DFT results

With SevenNet-l3i5+D3(BJ) (machine-learned potential), we obtain for S₄SiSn in P4̄m2, tetragonal (remark: without LO-TO splitting) a highest zone-center phonon frequency of 538 cm-1.

Calculations on InGa5P6 in Cm with GFN1-xTB (tight binding) (remark: without LO-TO splitting) yield a highest zone-center phonon frequency of 358 cm-1.